Simulation summary

With PBE, we obtain for rhombohedral ScInN₂ (R3̄m) a hole mass (harmonic mean over directions) of 0.421 m_e, a shear modulus (Hill average) of 111.1 GPa, a Young's modulus (Hill average) of 276.4 GPa, an elastic constant C11 of 354.1 GPa and an elastic constant C12 of 102.5 GPa.
With PBE, we obtain for PbGe2Si3N8 (Pm) (remark: doubtful) a hole mass (harmonic mean over directions) of 1.580 m_e.
With PBE+D3(BJ), we obtain for trigonal Ga₄SeS₃ (P3m1) ((0001)-plane biaxial strain: +0.5%) a hole mass (harmonic mean over directions) of 0.350 m_e, an energy relative to the unstrained cell of 0.278 meV/atom and a mean in-plane stress, positive in tension of 0.616 GPa.
With SCAN, we obtain for trigonal In₄GaAlAs₆ (P3m1) (remark: doubtful: the gap is so narrow that the bands may be inverted) a hole mass (harmonic mean over directions) of 0.065 m_e.
Calculations on monoclinic Cu₂InAlO₄ (C2/m) ((010)-plane biaxial strain: -1%) with PBEsol (remark: doubtful) yield a hole mass (harmonic mean over directions) of 2.946 m_e.
Calculations on monoclinic PbSi₅N₈ (Pm) with r²SCAN (remark: doubtful) yield a hole mass (harmonic mean over directions) of 1.995 m_e.
Calculations on rhombohedral LiSbO₃ (R3̄) with r²SCAN+D4 (remark: doubtful) yield a hole mass (harmonic mean over directions) of 3.151 m_e.
Calculations on PbSnP2 (R3m) with PBEsol yield a hole mass (harmonic mean over directions) of 0.399 m_e.
With PBEsol, we obtain for orthorhombic perovskite BaTiO₃ (+3% [010] uniaxial strain, lateral dimensions fixed) a hole mass (harmonic mean over directions) of 1.221 m_e, an energy relative to the unstrained cell of 7.951 meV/atom and a uniaxial stress, positive in tension of 6.640 GPa.
With PBEsol, we obtain for an atomically thin sheet of AlSe (uniaxial strain ε_xx = +1.5%, x ∥ shortest lattice vector) a hole mass (harmonic mean over directions) of 0.754 m_e, an energy relative to the unstrained cell of 1.165 meV/atom and a uniaxial stress, positive in tension of 0.612 N/m.
Calculations on CsPbBrCl₂ perovskite (P4/mmm) ((100)-plane biaxial strain: -3%) with PBEsol yield a hole mass (harmonic mean over directions) of 0.122 m_e, an energy relative to the unstrained cell of 15.25 meV/atom and a mean in-plane stress, positive in tension of -2.239 GPa.
Calculations on monoclinic Hf₃Zr₃N₄O₆ (Cm) (+1% axial strain in the [010] direction) with PBE (remark: doubtful) yield a hole mass (harmonic mean over directions) of 1.505 m_e.
With r²SCAN, we obtain for monoclinic ScCu₂InO₄ (C2/m) (remark: doubtful) a hole mass (harmonic mean over directions) of 3.371 m_e.
With GFN1-xTB (tight binding), we obtain for monoclinic W₄Se₇S (Cm) a hole mass (harmonic mean over directions) of 0.791 m_e.
With LDA, we obtain for tetragonal InNbO₄ (P4̄m2) (6 GPa) a hole mass (harmonic mean over directions) of 1.495 m_e.
With PBE, we obtain for tetragonal LiAgCl₂ (P4/mmm) (remark: doubtful) a hole mass (harmonic mean over directions) of 0.666 m_e.
With optB86b-vdW, we obtain for rhombohedral GaAlS₃ (R3̄) a hole mass (harmonic mean over directions) of 0.625 m_e.
With r²SCAN, we obtain for trigonal CdPbTe₂ (P3m1) (remark: doubtful) a hole mass (harmonic mean over directions) of 0.486 m_e.
With PBE+D3(BJ), we obtain for orthorhombic CuSbF₂Cl₂ (Pmn2₁) (remark: doubtful) a hole mass (harmonic mean over directions) of 3.437 m_e.
With LDA, we obtain for rhombohedral TlGeI₃ (R3m) a hole mass (harmonic mean over directions) of 0.244 m_e.
Calculations on rhombohedral In₂Al₃As₅ (R3m) ((0001) in-plane biaxial strain of +3%, no out-of-plane cell relaxation) with PBE yield a hole mass (harmonic mean over directions) of 0.125 m_e.
With GFN1-xTB (tight binding), we obtain for 4H-Si (P6₃/mmc) ((112̄0)-plane biaxial strain: +2%) a hole mass (harmonic mean over directions) of 0.403 m_e, an energy relative to the unstrained cell of 8.995 meV/atom and a mean in-plane stress, positive in tension of 3.173 GPa. As measured, unstrained Si (Fd-3m) has a hole mass of 0.49 m_e (300 K).
Calculations on pyrite-type CdSe₂ ((001)-plane biaxial strain: +1%) with PBE yield a hole mass (harmonic mean over directions) of 0.417 m_e.
With PBE+D3, we obtain for Sn3S5Se (P3m1) a hole mass (harmonic mean over directions) of 0.650 m_e.
With AM05, we obtain for tetragonal LaYAl₂O₆ (I4̄2m) ((001) in-plane biaxial strain of -1.5%, no out-of-plane cell relaxation) (remark: doubtful) a hole mass (harmonic mean over directions) of 1.270 m_e.
Calculations on trigonal Al₂YSc₃O₉ (P3m1) with r²SCAN yield a hole mass (harmonic mean over directions) of 2.917 m_e.
Calculations on rhombohedral Mg₂STe (R3m) with RPBE (remark: doubtful) yield a hole mass (harmonic mean over directions) of 0.470 m_e.
With GLLB-SC, we obtain for tetragonal MgZnO₂ (P4̄m2) a hole mass (harmonic mean over directions) of 1.075 m_e.
Calculations on Cd4SbB3O10 (Cm) (-2% biaxial strain in the (010) plane) with PBE (remark: doubtful) yield a hole mass (harmonic mean over directions) of 2.508 m_e.
With r²SCAN+D3(BJ), we obtain for In2SeS (P-6m2) (-1% biaxial strain in the (0001) plane) a hole mass (harmonic mean over directions) of 0.316 m_e, an energy relative to the unstrained cell of 1.728 meV/atom and a mean in-plane stress, positive in tension of -0.977 GPa.
With PBE, we obtain for monoclinic MgZn₂O₃ (Cm) (remark: doubtful: the differences between the cells may be largely numerical noise or rounding) a hole mass (harmonic mean over directions) of 0.774 m_e.
With PBEsol, we obtain for Al2TaNbS8 (C2) (+3% biaxial strain in the (001) plane) (remark: doubtful) a hole mass (harmonic mean over directions) of 1.127 m_e.